crystal & symmetry & method & linear-response magnon bandwidth W [meV] & Weiss temperature from linear-response exchange parameters [K] & linear-response magnon speed [km/s] \\
\hline
AgPbBiFe2S6 & #44 & r2SCAN linear response & 145 & -1147 & 62.3 \\